Within r²SCAN, an O atom (bonded to 1 Ga and 2 Zn; 2.64 Å from the defect) at an O vacancy (charge +2; the missing O was bonded to 1 In, 1 Ga and 2 Zn; nearest metals Ga at 2.4 Å, In at 2.5 Å, Zn at 2.5 Å, Zn at 2.8 Å and Ga at 3.2 Å) in a-InGaZnO₄ (low density, 5.53 g/cc) (remark: such values missed their lab check; a learned potential made the glass) is found to have a ¹⁷O quadrupole coupling C_Q (eQV_zz/h) of 5.23 MHz and an electric field gradient asymmetry parameter of 0.08.